r²SCAN gives monoclinic gallium chromium sulfide (GaCrS3) (space group C2/c) (calculated at 300 K) an intragrain lattice thermal conductivity along a for a grain size of 100 nm of 2.3 W/mK, a lattice thermal conductivity along the b axis within a single 100 nm grain of 2.6 W/mK and a lattice thermal conductivity κL of an individual 100 nm crystallite along the c axis of 3.9 W/mK.
r²SCAN predicts that Ca 2p in trigonal BaCa2MgSi2O8 (space group P-3) (reference: calcium, in space group 225) has an EB referred to the valence-band maximum (VBM) of 344.46 eV, a ΔBE of -1.74 eV, a ΔBE (initial-state contribution) of -4.55 eV and a final-state screening contribution to the chemical shift of 2.81 eV.
r²SCAN predicts that Ca4GeN4 (space group P-1) (remark: without LO-TO splitting) has an ω_max(Γ) of 672 1/cm.
r2SCAN+rVV10 predicts that triclinic ScPSe2S2 (space group P-1) (calculated at 600 K) has a 3rd-order/2nd-order force ratio in percent for thermal displacements with classical statistics of 24, a percent of heat-carrying phonon scattering due to four-phonon processes of 11 and a wave-like tunneling share of κL in percent of 16.
r²SCAN gives Ag2MgGeS4 (space group Pmn21) (at 300 K) a frequency at 50% cumulative lattice thermal conductivity for 100 nm grains of 37 1/cm and a frequency at 90% cumulative lattice thermal conductivity for 100 nm grains of 173 1/cm.
r2SCAN+rVV10 predicts that hexagonal ordered WSe1.5S0.5 (space group P-6m2) has an αV/3 at 300 K of 7.4 ×10⁻⁶ K⁻¹, a mean αL (300–1000 K) of 7.8 ×10⁻⁶ K⁻¹, a fully quasi-harmonic thermal expansion coefficient at 300 K of 7.8 ×10⁻⁶ K⁻¹, a Grüneisen parameter γ at 300 K of 0.46, a thermal pressure coefficient γV at 300 K of 0.86 MPa/K and a zero-point volume expansion of 0.28 % of volume.
r²SCAN gives LaSiBO5 stillwellite (space group P3_1) (calculated at 600 K) a frequency at 50% cumulative lattice thermal conductivity for 100 nm grains of 74 1/cm and a frequency at 90% cumulative lattice thermal conductivity for 100 nm grains of 628 1/cm.
r²SCAN gives monoclinic ordered NiGe0.5Si0.5 (space group P2_1/m) (calculated at 300 K) a 3rd-order/2nd-order force ratio in percent for thermal displacements with classical statistics of 18, a percent of heat-carrying phonon scattering due to four-phonon processes of 4 and a wave-like tunneling share of κL in percent of 3.